First-principles data

When 2H delafossite AlAgO2 (biaxially strained by +1.5% in the (0001) plane) is calculated with SevenNet-l3i5+D3(BJ) (machine-learned potential), the strain energy is 5.453 meV per atom and the direction-averaged in-plane stress σip (positive for tension) is 5.075 GPa. We ran Tersoff (force field) on Ge7Si5 (space group Cm) ([001]–[010] shear strain: +4.5%) and found that its strain energy is 7.391 meV per atom and its shear stress is 2.436 GPa. We ran MACE-MPA-0 (machine-learned potential) on ZnMg2O3 (space group P-3m1) (+0.8% [1-100] uniaxial strain) and found that its strain energy is 0.457 meV per atom and its uniaxial tensile stress (negative in compression) is 1.852 GPa. We ran PBEsol on Ba2OS (space group R-3m) (biaxially strained by -1% in the (0001) plane) and found that its strain energy is 1.687 meV per atom and its direction-averaged in-plane stress σip (positive for tension) is -0.979 GPa. We ran EAM (force field) on NiPt2Fe (space group Cmmm) (biaxially strained by -1% in the (001) plane) and found that its strain energy is 2.115 meV per atom and its direction-averaged in-plane stress σip (positive for tension) is -2.639 GPa. We ran SevenNet-l3i5 (machine-learned potential) on SnGeO4 (space group Cmmm) (+3% biaxial strain in the (001) plane) and found that its strain energy is 16.35 meV per atom and its direction-averaged in-plane stress σip (positive for tension) is 7.339 GPa. We ran PET-OMAD-S (machine-learned potential) on Si6C5Ge (space group Cm) (-3% biaxial strain in the (010) plane) and found that its strain energy is 30.36 meV per atom and its direction-averaged in-plane stress σip (positive for tension) is -14.12 GPa. We ran PET-OMAD-S (machine-learned potential) on AlGa2As3 (space group P3m1) (-2.4% (10-10) biaxial strain, out-of-plane dimension fixed) and found that its strain energy is 13.69 meV per atom and its direction-averaged in-plane stress σip (positive for tension) is -4.230 GPa. We ran WC on Ca2KRbF6 (space group Fm-3m) (+1% [001] uniaxial strain) and found that its strain energy is 0.638 meV per atom and its uniaxial tensile stress (negative in compression) is 1.200 GPa. When an atomically thin sheet of Mo2SSe3 (uniaxially strained in-plane by +2%, normal to a shortest lattice vector, remaining dimensions unchanged) is calculated with GFN1-xTB (tight binding), the strain energy is 3.058 meV per atom and the uniaxial stress (tension positive) is 1.486 N/m. When LiNbO3 (space group C2/m) (-0.75% biaxial strain in the (010) plane) is calculated with CHGNet 0.3.0+D3(BJ) (machine-learned potential), the strain energy is 0.274 meV per atom and the direction-averaged in-plane stress σip (positive for tension) is -0.554 GPa. When Co3O4 (space group Fd-3m) (+4.5% (001) biaxial strain, out-of-plane dimension fixed) is calculated with CHGNet 0.3.0 (machine-learned potential), the strain energy is 15.29 meV per atom and the direction-averaged in-plane stress σip (positive for tension) is 0.746 GPa. We ran PET-MAD-S 1.6 (machine-learned potential) on SnBaCs2I6 (space group P4/m) (+1% (001) biaxial strain, out-of-plane dimension fixed) and found that its strain energy is 0.959 meV per atom and its direction-averaged in-plane stress σip (positive for tension) is 0.290 GPa. We ran r2SCAN on Ti2SrBaO6 (space group P4/mmm) ([110]–[001] shear strain: +4.5%) and found that its strain energy is 8.963 meV per atom and its shear stress is 5.318 GPa. We ran PET-OMAD-S (machine-learned potential) on Mo2W5C7 (space group Cm) (+2.4% [001] uniaxial strain) and found that its strain energy is 10.39 meV per atom and its uniaxial tensile stress (negative in compression) is 13.44 GPa. We ran LDA on Se3Cl2 (space group P21/c) (+2.4% [100] uniaxial strain) and found that its strain energy is 0.924 meV per atom and its uniaxial tensile stress (negative in compression) is 0.584 GPa. When GaAlSb2 (space group Cm) (+1.5% uniaxial strain along [010]) is calculated with PBE, the strain energy is 1.447 meV per atom and the uniaxial tensile stress (negative in compression) is 1.107 GPa. When AlGa3O6 (space group Cm) (+3% [001] uniaxial strain) is calculated with CHGNet 0.3.0 (machine-learned potential), the strain energy is 4.864 meV per atom and the uniaxial tensile stress (negative in compression) is 4.815 GPa. When SnGeSi10 (space group Cm) ([001]–[010] shear strain: +0.75%) is calculated with GFN1-xTB (tight binding), the strain energy is 0.167 meV per atom and the shear stress is 0.314 GPa. When RuZrSr2O6 (space group C2/m) (+2% [100] uniaxial strain) is calculated with MACE-MPA-0 (machine-learned potential), the strain energy is 2.702 meV per atom and the uniaxial tensile stress (negative in compression) is 3.228 GPa. We ran PET-OMat-S (machine-learned potential) on rock-salt HfC (space group Fm-3m) (-1% biaxial strain in the (001) plane) and found that its strain energy is 4.393 meV per atom and its direction-averaged in-plane stress σip (positive for tension) is -5.750 GPa. We ran PBEsol on Cd2SeTe (space group R3m) (+3% biaxial strain in the (0001) plane) and found that its strain energy is 12.40 meV per atom and its direction-averaged in-plane stress σip (positive for tension) is 2.188 GPa. We ran LDA on ZrO2 (space group Pca21) (-2.4% uniaxial strain along [100]) and found that its strain energy is 6.676 meV per atom and its uniaxial tensile stress (negative in compression) is -7.938 GPa. We ran GFN1-xTB (tight binding) on In2Ga3N5 (space group R3m) (+3% shear strain between [1-100] and [11-20]) and found that its strain energy is 1.747 meV per atom and its shear stress is 1.296 GPa. When rhombohedral TiBaO3 (space group R3m) (+1% [0001] uniaxial strain) is calculated with PBE, the strain energy is 0.657 meV per atom and the uniaxial tensile stress (negative in compression) is 1.833 GPa. We ran PBE on InLaO3 (space group R-3c) (-2% [0001] uniaxial strain) and found that its strain energy is 2.691 meV per atom and its uniaxial tensile stress (negative in compression) is -3.050 GPa. We ran r2SCAN on Al2VTi3C2 (space group P3m1) (+2% (0001) biaxial strain, out-of-plane dimension fixed) and found that its strain energy is 11.69 meV per atom and its direction-averaged in-plane stress σip (positive for tension) is 6.866 GPa. We ran PBE on Ga3Rb (space group I-4m2) (biaxially strained by -1.2% in the (100) plane) and found that its strain energy is 1.433 meV per atom and its direction-averaged in-plane stress σip (positive for tension) is -0.695 GPa. When HfSSe (space group P3m1) ([11-20]–[1-100] shear strain: +2.4%) is calculated with PBE+D3(BJ), the strain energy is 2.211 meV per atom and the shear stress is 1.294 GPa. We ran r2SCAN+D4 on Cd2SSe (space group P4/mmm) (+1.6% axial strain along [001] at fixed cross-section) and found that its strain energy is 2.175 meV per atom and its uniaxial tensile stress (negative in compression) is 1.973 GPa. We ran GFN1-xTB (tight binding) on Ga4PAs2Sb (space group Pm) (-1.5% (100) biaxial strain, out-of-plane dimension fixed) and found that its strain energy is 5.172 meV per atom and its direction-averaged in-plane stress σip (positive for tension) is -2.313 GPa. We ran PBE on ScInSi2O7 (space group C2) (+1% uniaxial strain along [010]) and found that its strain energy is 0.521 meV per atom and its uniaxial tensile stress (negative in compression) is 1.391 GPa.